Computed values

Si-O bond breaking by H₃PO₄(aq) in SiO₂ modeled as a Si(OH)₃-OSi(OH)₂F cluster, explicit solvation by 3 further H2O, 1 mol dm⁻³ etchant, associative mechanism as an alternative to the lowest route found; ωB97M-V/SMD//B3LYP-D4 (remark: this method missed its lab check); ΔG‡(25 °C, largest rise from reactants or any earlier minimum) 82.7 kJ mol⁻¹
the aqueous oxidation of the Si-P bond of SiH2(OH)-PH2 (a cluster model of phosphorus-doped silicon) by peracetic acid, 3 further explicit waters, etchant at 1 mol/L, a second alternative to the lowest path found, multistep oxidation; r²SCAN-D4/SMD//B3LYP-D4 (remark: this method missed its lab check); ΔG‡(25 °C, largest rise from reactants or any earlier minimum) 66.2 kJ mol⁻¹
the aqueous cleavage of the Zn-S bond of Zn(OH)(H2O)2-SH (a cluster model of ZnS) by HBr, 3 further explicit waters, etchant at 1 mol/L, its parts already together, an alternative to the lowest path found, a path on which the metal first binds the new group; LC-ωPBE-D3(BJ)/SMD//B3LYP-D4 (remark: this method missed its lab check; the metal has fewer neighbors than in many solids, so may react far more easily than its film; the metal may hold too few waters; ωB97M-V's barriers on metals are below measured ones); ΔG‡(25 °C, largest rise from reactants or any earlier minimum) 69.3 kJ mol⁻¹
Zr-O bond breaking by HF(aq) in ZrO₂ modeled as a Zr(OH)₃-OZr(OH)₃ cluster, explicit solvation by 6 further H2O, 1 mol dm⁻³ etchant, mechanism in which the metal first coordinates the new ligand; ωB97M-V/SMD//B3LYP-D4 (remark: this method missed its lab check; the vibrations don't confirm a saddle; the metal has fewer neighbors than in many solids, so may react far more easily than its film; the metal may hold too few waters; ωB97M-V's barriers on metals are below measured ones; forms with a further bridge, which can be much lower, were left out); ΔG‡(25 °C, largest rise from reactants or any earlier minimum) 46.4 kJ mol⁻¹; log10 of the Eyring rate constant per bond (s⁻¹) at 25 °C and 1 M etchant 4.7